r2SCAN+rVV10 gives Pb₂(NO₃)F₃ (No. 8) a mass density of 6.55 g/cm³, an energy above the lowest-energy combination of other phases of 51 meV atom⁻¹ and a cohesive energy per atom of 4.05 eV atom⁻¹. r²SCAN predicts that VO2F (C2/m) has a mass density of 3.24 g/cm³, an energy above the lowest-energy combination of other phases of 8 meV atom⁻¹ and a cohesive energy per atom of 5.44 eV atom⁻¹. PBE gives YTe₇ (No. 221) a mass density of 6.19 g/cm³, an energy above the lowest-energy combination of other phases of 205 meV atom⁻¹, a cohesive energy per atom of 2.90 eV atom⁻¹ and a total DOS at the Fermi energy of 0.66 per eV per atom. r²SCAN gives Hg₂Mo₂O₇ (No. 2) a mass density of 6.48 g/cm³, an energy above the lowest-energy combination of other phases of 26 meV atom⁻¹ and a cohesive energy per atom of 4.53 eV atom⁻¹. r²SCAN predicts that YTh (No. 123) has a mass density of 8.20 g/cm³, a cohesive energy per atom of 4.97 eV atom⁻¹ and a total DOS at the Fermi energy of 1.145 per eV per atom. r²SCAN predicts that Ba2ZrTiO6 (Fm-3m) has a mass density of 6.16 g/cm³ and a cohesive energy per atom of 6.65 eV atom⁻¹. r²SCAN predicts that LuNiGa₂ (No. 63) has a mass density of 9.54 g/cm³, an energy above the lowest-energy combination of other phases of -43 meV atom⁻¹, a cohesive energy per atom of 4.35 eV atom⁻¹ and a total DOS at the Fermi energy of 0.33 per eV per atom. r²SCAN predicts that ScTi₂Os₃ (No. 123) has a mass density of 12.95 g/cm³, an energy above the lowest-energy combination of other phases of 8 meV atom⁻¹, a cohesive energy per atom of 6.97 eV atom⁻¹ and a total DOS at the Fermi energy of 0.38 per eV per atom. r2SCAN+rVV10 predicts that CsNbO₂F₂ (No. 157) has a mass density of 4.63 g/cm³, an energy above the lowest-energy combination of other phases of -24 meV atom⁻¹ and a cohesive energy per atom of 5.68 eV atom⁻¹. r²SCAN gives Ni2PtIn3 (Cmmm) a mass density of 9.97 g/cm³, an energy above the lowest-energy combination of other phases of 8 meV atom⁻¹, a cohesive energy per atom of 4.07 eV atom⁻¹ and a total DOS at the Fermi energy of 0.40 per eV per atom. r2SCAN+rVV10 gives 3R-zinc indium sulfide a mass density of 4.42 g/cm³, an energy above the lowest-energy combination of other phases of 79 meV atom⁻¹ and a cohesive energy per atom of 3.51 eV atom⁻¹. In experiments on it, the density is 4.42 g/cm³ ((III)a layered polytype). r²SCAN predicts that Li₁₇Sr₆Ni₆ (No. 225) has a mass density of 2.72 g/cm³, an energy above the lowest-energy combination of other phases of 144 meV atom⁻¹, a cohesive energy per atom of 2.13 eV atom⁻¹ and a total DOS at the Fermi energy of 0.37 per eV per atom.